Calculated properties

Crystal; Symmetry; Theory; Volume [Å³ per atom]
CaFeMoSb2(PO4)6; No. 146; r2SCAN+U; 12.9
MgInAlAs2Te; Cc; r2SCAN+rVV10; 27.6
Sn(SO4)F2; P21/c; r2SCAN+rVV10; 11.8
Hf12Re5Os4Ag5; Cmmm; r2SCAN; 17.7